At the r²SCAN (CP2K, on a learned potential's structure, f shell: True, mesh ang: 28, transmission mesh ang: 130) level, the Σ5(210) boundary in a bicrystal of molybdenum shows a specific resistance of 0.827 fΩ m².
At the HSE06 hybrid DFT level, C hopping along O-Si⁴⁺-O in amorphous SiO2, model C (around 79: Si-O-Si 138° and 132°) shows an energy barrier for the hop of 2.32 eV.
At the HSE06 with spin–orbit coupling level, the tin impurity occupying silicon site 3 in plane 3, surrounded by 4 Si, at an amorphous Ni0.50Si0.50 contact on silicon (sample 4) shows a dopant segregation energy referenced to the bulk of -0.07 eV and a ΔΦBn of -0.05 eV.
At the the mean of r²SCAN and BEEF-vdW level, oxygen chemisorbed on a one-atom-thick osmium overlayer on the (111) face of iridium at +8 percent strain shows an O adatom adsorption energy (1/4 ML) of -3.54 eV, an O adsorption energy (θ = 1/4 → 1/2 ML) of -2.55 eV and an energy change ΔE for reversing the order of the top two layers beneath an oxygen adlayer of 0.008 eV atom⁻¹.
At the r²SCAN (VASP, on a learned potential's structure) level, S migration along Si²⁺–O–Si³⁺ at the Si(111)/SiO2 interface (model A, across site 12, Si–O–Si angle 135°) shows a reaction energy of the hop of 0.210 eV.
According to HSE06 (our DFT code), O2 on monolayer rhodium supported on iridium (111) with 3/4 monolayer of adsorbed oxygen has an O2 dissociation activation energy Ea of 1.8 eV, a dissociative adsorption energy of O2 of -2.00 eV and a work function before O2 adsorption of 7.09 eV.
According to r²SCAN (VASP), O/Pt(111) after exposure to 1 L of O2 at 250 K has an Ead of the most recently adsorbed O atoms of -1.20 eV and an adsorption energy averaged over all adsorbed O atoms of -1.17 eV.
According to r2SCAN meta-GGA, a Σ9(114) grain boundary in W with C at interstitial site 1 has an energy of segregation per defect of -2.97 eV, a γGB of 0.38 J m⁻² and a GB expansion eGB of 0.417 Å.
According to kinetic Monte Carlo on r²SCAN (VASP), oxygen adsorbed on a single atomic layer of molybdenum on tungsten (110) after a dose of 1000 langmuir of O2 at 250 kelvin has a θO of 1 ML.
According to the mean of r²SCAN and BEEF-vdW, oxygen on a monolayer of Ru on Re(0001), after 30 L of O2 at 400 K (remark: a saddle wasn't confirmed) has an Ead of the most recently adsorbed O atoms of -1.99 eV and an adsorption energy averaged over all adsorbed O atoms of -2.49 eV.
According to HSE06 with spin–orbit coupling, the gallium impurity occupying silicon site 1 in plane 4, surrounded by 4 Si, at an amorphous Ti0.50Si0.50 contact on silicon (sample 11) has a dopant segregation energy referenced to the bulk of -1.09 eV and a ΔΦBn of 0.525 eV.
According to r²SCAN (CP2K, on a learned potential's structure, mesh ang: 28, transmission mesh ang: 130), a Σ = 9 (114) CSL boundary in rhodium containing Si in interstitial void 2, B in interstitial void 3 and B in place of the tightly packed host atom has a specific resistance of 0.761 fΩ m².
At the CCSD(T) at the basis limit level, the insertion of AlF into H3Si-SiH2F shows an energy barrier of the insertion reaction of 102.31 kJ mol⁻¹ and a ΔE of reaction of -47.25 kJ mol⁻¹.
At the HSE06 (VASP, on a learned potential's structure, mesh: 2) level, the B jump along Si(0)-Si(II)-O in model E of the Si(110)–SiO2 interface with a net charge of +1 (entry no. 30, Si-Si distance 2.35 Å, Si-O-Si angle 138°) shows a reaction energy of the hop of -1.73 eV.
At the LDA (VASP, on a learned potential's structure, mesh ang: 32) level, a Σ27(115) rhodium grain boundary with sulfur replacing the host atom at the spacious site shows an energy of segregation per defect of -0.73 eV and a γGB of 0.95 J m⁻².
At the the mean of r²SCAN and BEEF-vdW level, oxygen adsorbed on Fe(110) with a subsurface Co layer shows an O adatom adsorption energy (1/4 ML) of -3.31 eV, an adsorbate-induced work function change at 1/4 ML of 0.41 eV and an energy change ΔE for reversing the order of the top two layers beneath an oxygen adlayer of 0.24 eV atom⁻¹.
According to r2SCAN meta-GGA, sample 10 of the Si/amorphous Ti0.50Si0.50 junction with Si replaced by Sb at site 1 of the film (neighbour shell of 1 Ti and 3 Si) has an extra volume due to the impurity atom of 4.31 Å3, a residual energy after dopant removal of 0.00072 eV and a magnitude of the residual volume change after removing the dopant of 0.014 Å3.
According to LDA (Quantum ESPRESSO, on a learned potential's structure, mesh ang: 32), a (10-11) grain boundary in Ru with C in hole 1 has an energy of segregation per defect of -0.62 eV and a γGB of -0.12 J m⁻².
At the the mean of r²SCAN and BEEF-vdW level, oxygen on a monolayer of Pd on Pd on Pt(111) shows an O adatom adsorption energy (1/4 ML) of -1.32 eV, an O adsorption energy (θ = 1/4 → 1/2 ML) of -0.66 eV, an adsorption energy of oxygen on increasing the coverage from 1/2 to 1 ML of 0.6 eV, an adsorbate-induced work function change at 1/4 ML of 0.50 eV, a surface-normal vibrational wavenumber of O at 1/4 ML of 439 1/cm and an energy change ΔE for reversing the order of the top two layers beneath an oxygen adlayer of 0.00 eV atom⁻¹.
At the r²SCAN (VASP) level, oxygen adsorbed on a single atomic layer of platinum on ruthenium (0001) after a dose of 1000 langmuir of O2 at 400 kelvin shows an Ead of the most recently adsorbed O atoms of -0.43 eV and an adsorption energy averaged over all adsorbed O atoms of -0.37 eV.
According to HSE06 (our DFT code, k points: 12), O* on the Ir monolayer of Ir/Pd/Cu(111) with +4.2% applied strain has an O adatom adsorption energy (1/4 ML) of -2.30 eV and an adsorbate-induced work function change at 1/4 ML of 0.12 eV.
At the the mean of r²SCAN and BEEF-vdW level, oxygen on Rh(111), after 10 L of O2 at 450 K shows an Ead of the most recently adsorbed O atoms of -1.39 eV and an adsorption energy averaged over all adsorbed O atoms of -1.79 eV.
According to HSE06 with spin–orbit coupling, Ga replacing Ge in layer 1 at an amorphous Ti0.33(Si,Ge)0.67 contact to Si0.5Ge0.5 (sample 2, site 3, nearest neighbours: 1 Ti, 2 Ge, 1 Si) has a dopant segregation energy referenced to the bulk of -0.4 eV and a ΔΦBn of 0.157 eV.
According to the mean of r²SCAN and BEEF-vdW, O on Cu(111) under +6.5% strain has an O adatom adsorption energy (1/4 ML) of -1.87 eV, an adsorbate-induced work function change at 1/4 ML of 0.96 eV and an energy change ΔE for reversing the order of the top two layers beneath an oxygen adlayer of 0.00 eV atom⁻¹.